Computed values

Crystal, Space group, System, Method, Remark, Result
β-Ga2O3, C2/m, "Zn on Ga's site next to interstitial H, charge +1, spin 1/2, on the Ga site with 4 O at a mean 1.84 Å, about C1 symmetry, nucleus: Ga with 4 O at 1.82 to 1.87 Å, 3.25 Å from the atom with the most spin", DD-PBE0 on HSE06 geometries, -, e²qQ/h for ⁶⁹Ga 19.9 MHz; Voronoi spin population of the atom -0.003 electrons
ordered Hf0.5Zr0.5O2, "Pc, no. 7", "scandium-on-hafnium substitution complexed with a lanthanum-on-zirconium substitution (ScHf–LaZr), polar orthorhombic phase, Hf and Zr in alternate (001) planes, charge -1, spin 1/2, about C1 symmetry, nucleus: O with 1 Zr at 2.11 Å, 2 Hf at 2.13 to 2.25 Å and 1 La at 2.46 Å, 4.68 Å from the atom with the most spin", DD-PBE0 on HSE06 geometries, this charge is never the stable one, ¹⁷O isotropic hyperfine coupling constant -3.21 MHz; uniaxial hyperfine constant b of the oxygen-17 nucleus (A∥ = a + 2b) -2.53 MHz; ¹⁷O nuclear quadrupole coupling e²Qq/h -1.55 MHz; Voronoi spin population of the atom 0.014 electrons
substitutional Zr at the Si site 2.5 Å below the Ni/Si-terminated NiSi(111) surface, -, b < a < c setting, rev-vdW-DF2, "a whole plane shifted sideways, so it may depend on the slab's size", vertical position of Zr above the clean surface's outermost atoms -1.91 Å; Zr off-centering distance 0.59 Å; nearest Zr–Ni separation 2.44 Å; nearest Zr–Si separation 2.76 Å; Zr Bader charge 1.48 e; maximum relaxation distance of any host atom 0.84 Å
amorphous gallium zinc oxide with an atomic Ga:Zn ratio of 1:1, -, "O atom (bonded to 4 Zn; to 3 Zn without the defect; 2.50 Å from the defect) at an O vacancy holding two H (charge 0; as two H on metals; the missing O was bonded to 1 Ga and 2 Zn; nearest metals Ga at 1.8 Å, Zn at 2.0 Å, Zn at 2.1 Å, Zn at 2.8 Å and Zn at 3.7 Å)", r²SCAN, not checked against measurements; a learned potential made the glass; with the core hole its sign may differ, initial-state oxygen 1s core-electron binding energy minus its mean value in the film without defects -0.63 eV; defect-induced initial-state shift in the O 1s binding energy of the same atom 0.17 eV
a single P adatom on Rh(100), -, -, transition-state theory on PBEsol with r2SCAN+rVV10's prefactor, the same calculation in r2SCAN+rVV10 missed its lab check on barriers, per-path rate constant for hopping in the lowest-barrier direction at 25 °C 1e-12 s⁻¹; per-path rate constant for hopping in the lowest-barrier direction at 100 °C 9.6e-08 s⁻¹; per-path rate constant for hopping in the lowest-barrier direction at 250 °C 0.045 s⁻¹; per-path rate constant for hopping in the lowest-barrier direction at 400 °C 64 s⁻¹
wurtzite AlN, "P63mc, no. 186", "missing nitrogen atom complexed with a germanium-on-aluminum substitution (VN–GeAl), M_tot = 0 μ_B at q = 0, M_tot = 1 μ_B at q = -1, metastable state at q = 0", r²SCAN, one charge is never the lowest (negative U); such energies were too low in their lab check, "Eem for electron capture at q = 0 (vertical, if radiative) 0.07 eV; vertical photoionisation energy for electron release from charge state -1 1.61 eV; Eem for hole capture at q = -1 (vertical, if radiative) 3.29 eV; vertical optical ionization energy, hole to the valence band, initial charge state 0 4.83 eV"
"aqueous conversion of [Ce(C2H4O7P2)(H2O)4]⁻ (roughly pentagonal bipyramidal, doublet, ligand bound by 3 phosphoryl O, protonated at alcohol O) to [Ce(C2H5O7P2)(OH)(H2O)4]⁻ (capped octahedral, doublet, ligand bound by 2 phosphoryl O, protonated at alcohol O and phosphoryl O)", -, "balanced by liquid water; ligand, in any protonation state: 1-hydroxyethane-1,1-diphosphonate", PBE0-D3(BJ)/SMD//B3LYP-D4 with no outer waters, not checked against measurements, change in standard Gibbs free energy at 25 °C 21.6 kJ mol⁻¹
single Pb atom on suspended single-layer 1T-ZrS2 with one V_S in the top face, -, -, RPBE on r2SCAN+rVV10 geometries, not checked against measurements, "activation energy for passing through the sheet from above, starting from the landing site 3.57 eV; penetration barrier from below, relative to the landing site 2.90 eV"
CH3OH(ads) → CH3O(ads) + H(ads) on Ru(0001) at a CH3 precoverage of 5.9 nm⁻², -, slab area 1.02 × 10⁻¹⁴ cm² per cell, r2SCAN+rVV10//rev-vdW-DF2, not checked against measurements, reaction energy with each species adsorbed separately -0.52 eV
"rearranged form of amorphous HfO2 with F, then modified (added HF: 6.7 per nm²)", -, "recoil ejection of HfF5 from the surface, HfF5 with its shared ligands kicked outward normal to the surface, its Hf bonded to 2 surface F atoms and its F atoms making 3 bonds to surface Hf, Hf 1.62 Å under the uppermost atom, 1.19 nm², 0 K, one run at 12.83 eV recoil", r2SCAN molecular dynamics, "may be off, as the trajectory didn't conserve energy well; a learned potential made the glass", force on HfF5 at 148.3 fs (positive back toward the surface) 0.53 eV/Å; force on HfF5 at 172.3 fs (positive back toward the surface) 0.42 eV/Å; force on HfF5 at 197.8 fs (positive back toward the surface) 0.26 eV/Å; force on HfF5 at 223.3 fs (positive back toward the surface) 0.43 eV/Å; force on HfF5 at 248.8 fs (positive back toward the surface) 0.36 eV/Å; force on HfF5 at 274.3 fs (positive back toward the surface) 0.35 eV/Å
BP (F-43m) at 6.25% S occupancy of the P site (2.7×10²¹ S atoms per cm³), -, "neutral dopants in a periodic supercell, undoped r2SCAN lattice parameters, without SOC", TASK on r2SCAN geometries, the same calculation in HSE06 missed its lab check, computed bandgap shift of the undoped host with the same number of added electrons and a uniform compensating background -0.038 eV; optical effective mass of the undoped host with the same number of electrons added in a jellium background 0.416 m_e; unscreened Drude plasma energy with the dopants replaced by jellium at the same free-electron density 2.98 eV
SiH2OCH3 adsorbed on Si-terminated HfSi(210) (axes b < c < a), -, -, r2SCAN+rVV10//rev-vdW-DF2, the same calculation in rev-vdW-DF2 missed its lab check, formation energy w.r.t. CH4(g) + H2O(g) + SiH4(g) + H2(g) -1.05 eV